First-principles data

We ran rev-vdW-DF2 on the reaction AlH2(Cp)* → AlH2* + (Cp)* on Al/Sc-terminated Al3Sc(111) (remark: this method puts whole depositions too far uphill) and found that its ΔE$_{rxn}$ (species adsorbed separately) is -0.98 eV.
We ran LAK on ZrRuSi (No. 189) (r2SCAN structure) and found that its Fermi velocity averaged over the Fermi surface is 5.11 ×10⁵ m/s.
We ran ωB97M-V//r2SCAN+rVV10 with a CCSD(T) cluster correction on the reaction O-H* + SiMe3(NMe2) + H2O → O-SiMe3* + HNMe2 + H2O (first ligand exchange) on α-cristobalite SiO2(101) with 4.9 single silanols per nm² (1.63 nm² cell) (remark: not checked against measurements) and found that its coadsorption energy E$_{co}$-ads of both molecules before they react, negative if bound is -1.59 eV, its overall reaction energy, from separated reactants to separated products is -1.02 eV, its E(adsorbed products) − E(separated reactants), before desorption is -2.03 eV and its energy cost of releasing both volatile products from the surface into the gas phase is 1.01 eV.
When H interstitial in a stack of monoclinic HfO$_{2}$(010) between two W(110) electrodes (3.8 Å inside the electrode from interface 1, 9.4×10¹³ per cm²) is calculated with HSE (remark: one site in one model; not checked against measurements), the defect formation energy, E$_{F}$ set by the metal electrode, μ from the total energy of the H$_{2}$ molecule is 0.78 eV.
When an O atom (bonded to 1 Ga and 3 Zn; 3.15 Å from the defect) at interstitial H (charge -1; as H on metal; nearest metals Zn at 1.7 Å, Zn at 1.7 Å, Zn at 2.8 Å, Ga at 2.8 Å and Zn at 3.1 Å) in a-GaZnO (Ga:Zn = 1:2) is calculated with r²SCAN (remark: not checked against measurements; a learned potential made the glass; usually not the lowest form at this charge; without the cell's charged background, about 0.2 eV higher per unit of positive charge; with the core hole its sign may differ), the ΔE$_{B}$(O 1s, initial state) with respect to the pristine-film O average is 0.04 eV and the initial-state ΔBE(O 1s) vs. the same atom without the defect is 0.10 eV.
When [Ta(C$_{3}$H$_{6}$NO$_{3}$)(OH)$_{4}$] in aqueous solution (octahedral, singlet, ligand bound by 1 alcohol O and 1 carboxyl O, protonated at amine N; ligand, in any protonation state: L-serinate) is calculated with ωB97M-V/SMD//B3LYP-D4 with no outer waters, the HOMO energy is -10.208 eV, the LUMO level (possibly a diffuse orbital) is 0.768 eV, the ΔG$_{solv}$ (implicit solvent) is -189.1 kJ/mol and the dipole moment is 15.02 D.
When interstitial O at the Σ5 (310)[001] symmetric tilt grain boundary in fluorite CoSi2 (one solute atom per 0.89 nm²) is calculated with RPBE (remark: not checked against measurements; the host has moments that may be an artifact; the fracture surfaces are metastable), the free-surface minus interface segregation energy per solute atom (Rice-Wang, negative = embrittling), with the most stable site on either fracture surface is -1.22 eV.
We ran RPBE//r2SCAN+rVV10 on the etch step *AlF2 + *F → AlF3(g) (the Al is an adatom, and takes F from the terrace) on NiAl(110) with 9.7 F per nm² on its terrace (0.92 nm² cell) (remark: not checked against measurements) and found that its ΔE$_{reaction}$ (product adsorbed, most stable form found) is -1.08 eV.
We ran scalar-relativistic LDA on an isolated Cr⁰–Hg⁰ atom pair (lowest electronic state found, relative to the separate atoms) (remark: not checked against measurements) and found that its interaction energy ΔE$_{int}$ at 0.7 Å is 749.7 eV, its interaction energy ΔE$_{int}$ at 0.8 Å is 437.8 eV, its interaction energy ΔE$_{int}$ at 0.9 Å is 267.0 eV, its interaction energy ΔE$_{int}$ at 1 Å is 168.1 eV, its interaction energy ΔE$_{int}$ at 1.1 Å is 108.6 eV and its interaction energy ΔE$_{int}$ at 1.2 Å is 72.01 eV.
We ran harmonic transition-state theory on optB88-vdW//rev-vdW-DF2 on the reaction NH2NH* → NHNH* + H* on Ir(211) (remark: the same calculation in rev-vdW-DF2 missed its lab check on barriers) and found that its log10 k$_{fwd}$ (s⁻¹) at 200 °C is 7.4, its log10 k$_{fwd}$ (s⁻¹) at 300 °C is 8.5, its log10 k$_{fwd}$ (s⁻¹) at 400 °C is 9.3 and its log10 of the reverse rate constant in s⁻¹ at 300 °C, per site at unit coverages is 1.2.
When an O vacancy (charge +1; the missing O was bonded to 2 Ga and 1 Zn; nearest metals Ga at 1.6 Å, Ga at 1.9 Å, Zn at 2.2 Å, Zn at 3.0 Å and Zn at 3.4 Å) in a-GaZnO (Ga:Zn = 1:5) is calculated with r²SCAN (remark: not checked against measurements; a learned potential made the glass; the structure isn't a minimum in HSE06; this form is never the stable one in HSE06), the standard deviation of the full EPR spectrum due to In, Ga and H hyperfine splittings is 43.5 mT, the residual In, Ga and H hyperfine-induced ESR width without the dominant nucleus (SD of the full spectrum about its centre) is 10.4 mT and the spin participation number divided by the number of atoms in the cell (N ≈ 150) is 0.068.
When gaseous SiH2ClI⁻ (doublet, anion of: chloroiodosilane) is calculated with ωB97X-D3(BJ), the Si–H interatomic distance (central atom to ligand) is 1.490 Å, the distance between Si and Cl is 2.235 Å, the distance between Si and I is 2.750 Å, the ∠Cl–Si–H is 98 deg, the ∠Cl–Si–I is 161 deg and the H–Si–H angle is 107 deg.
We ran scalar-relativistic LDA on an isolated Cu⁰–Ir⁰ atom pair (lowest electronic state found, head-on collision, by centre-of-mass energy) (remark: not checked against measurements; lacks spin-orbit coupling, which matters here) and found that its internuclear separation at closest approach for E = 1 eV is 1.720 Å, its internuclear separation at closest approach for E = 3 eV is 1.654 Å, its internuclear separation at closest approach for E = 10 eV is 1.508 Å, its internuclear separation at closest approach for E = 30 eV is 1.319 Å and its internuclear separation at closest approach for E = 100 eV is 1.084 Å.
We ran PBEsol (partly with r2SCAN force constants) + T-matrix and Boltzmann transport on Zn on Sn's site in rutile SnO2 (P42/mnm) (charge -2, no free-carrier scattering, 1e20 defects/cm³) (remark: the same calculation in r2SCAN missed its lab check on dopants that give free carriers; the change in the bonds probably reaches beyond the atoms calculated) and found that its mean phonon-defect scattering rate at 1.5 THz (mass perturbation only) is 0.19 ns⁻¹, its mean phonon-defect scattering rate at 2 THz (mass perturbation only) is 0.67 ns⁻¹, its mean phonon-defect scattering rate at 3 THz (mass perturbation only) is 5.6 ns⁻¹, its mean phonon-defect scattering rate at 4 THz (mass perturbation only) is 22 ns⁻¹, its mean phonon-defect scattering rate at 6 THz (mass perturbation only) is 23 ns⁻¹ and its mean phonon-defect scattering rate at 8 THz (mass perturbation only) is 41 ns⁻¹.
We ran PBE0-D3(BJ)//ωB97X-D3(BJ) on the gas-phase dissociative electron attachment e⁻ + GeHF3 → GeF3⁻ + H (remark: not checked against measurements) and found that its thermodynamic energy threshold E$_{thr}$ at 0 K is -0.19 eV.
When an Al atom (bonded to 6 O) of gaseous tris(acetylacetonato)aluminium (Al(acac)3) (isolated molecule) is calculated with HSE06 ΔSCF on r2SCAN+rVV10 geometries (remark: its lab check passed, but lacked some of these elements; its calibration, in a metal, may not carry over), the Al 2p3/2 binding energy (referenced to the vacuum level, calibrated to one measured line) is 79.10 eV.